Calculated properties

Compound; Space group; Theory; Result
monoclinic C₇H₄Cl₄FGaO; P2₁/m; r2SCAN+rVV10; "hole effective mass along [010] 2.1 m_e; effective mass of holes at 2° to the c-axis 6.0 m_e"
monoclinic Ca₄SrO₅; C2/m; r2SCAN; "hole effective mass at 23 degrees from the direction perpendicular to the bc plane 1.4 m_e; hole effective mass along [010] 1.5 m_e; effective mass of holes at 23° to the c-axis 1.6 m_e"
tetragonal Au₄SiP₈; I4₁/a; r2SCAN; "effective mass of holes in the a–b plane 1.0 m_e; hole eff. mass (c direction) 0.58 m_e"
Ag2VO2(PO4); C2/m; r2SCAN; "hole effective mass at 13 degrees from the direction perpendicular to the bc plane 4.9 m_e; hole effective mass along [010] 6.0 m_e; effective mass of holes at 13° to the c-axis 10 m_e"
orthorhombic Sr₃GeP₄; Pnma; r2SCAN+rVV10; "hole effective mass along [010] 0.16 m_e; hole eff. mass (c direction) 1.0 m_e; a-axis hole mass mh,a 1.8 m_e"
trigonal LuRb₃Sb₂O₆; P-3m1; r2SCAN; "effective mass of holes in the a–b plane 1.0 m_e; hole eff. mass (c direction) 1.4 m_e"
monoclinic AlGaTe₃; Cc; r2SCAN+rVV10; "effective mass of holes at 9° to the c-axis 0.23 m_e; hole effective mass along [010] 1.3 m_e; hole effective mass at 9 degrees from the direction perpendicular to the bc plane 3.6 m_e"
monoclinic NpPbNa₂Cl₈; P2/m; r2SCAN+rVV10; "hole effective mass along [101] 0.34 m_e; hole effective mass along [010] 5.0 m_e"
monoclinic NpCa₃Na₂S₆; C2/m; r2SCAN; "hole effective mass along [101] 2.7 m_e; hole effective mass along [10−1] 33 m_e"
orthorhombic BeHgS₂; Pna2₁; r2SCAN; "a-axis hole mass mh,a 0.71 m_e; hole effective mass along [010] 1.2 m_e; hole eff. mass (c direction) 1.7 m_e"
triclinic C₁₇H₁₂ClNO₅; P-1; r2SCAN+rVV10; "hole effective mass along [110] 16 m_e; hole effective mass mh* at 20° to the [1−10] axis 25 m_e"
black orthorhombic PbCsI₃; -; r2SCAN+rVV10; "hole effective mass along [010] 0.25 m_e; hole eff. mass (c direction) 0.33 m_e; a-axis hole mass mh,a 0.40 m_e"